Calculated properties

In2Ga3AlAs6 [P3m1] was studied in sX-LDA, where its calculated smallest direct gap equals 0.562 eV.
Sc₃CuO [Pm-3m] was studied in hybrid DFT (HSE06), where its bulk modulus equals 109 GPa.
MnAlSn [I4mm] was studied in BEEF-vdW (remark: without LO-TO splitting), where its highest zone-center phonon equals 355 cm-1.
Pt₂Se₂ClF₃ [P1] was studied in rVV10, where its lowest optical phonon at the zone centre (negative if imaginary) equals 74.18 cm⁻¹.